[DFT (r2SCAN)] quadruple perovskite Cu₃Mn₄ThO₁₂: bulk modulus = 223 GPa
[r2SCAN+rVV10] Hg₇Cd₈MoSe₈S₈ [P1, #1]: bulk modulus = 53 GPa
[DFT (r2SCAN)] Rh₃Ge [I4/mcm, #140]: bulk modulus = 239 GPa
[r2SCAN+U+rVV10] In₂MoO₆ [P321, #150]: bulk modulus = 167 GPa